Calculated properties

* interstitial-type O defect near the boundary of non-crystalline HfO$_{2}$ on non-crystalline InGa$_{3}$Zn$_{2}$O$_{8}$, 0.0 Å into amorphous HfO$_{2}$ from interface 2, bonded to 2 O at charge +2 and to 2 Hf + 1 In + 1 Zn at charge -2: TASK (remark: one site in one model; shallow levels aren't counted; includes a wider rearrangement of the stack; the defect moves or rebonds away from this site) stable defect charge at E$_{F}$ − E$_{V}$ = 0, with E$_{V}$ that of a-InGa$_{3}$Zn$_{2}$O$_{8}$ 0.00 e, thermodynamically stable charge state for E$_{F}$ at the a-InGa$_{3}$Zn$_{2}$O$_{8}$ CBM -2 e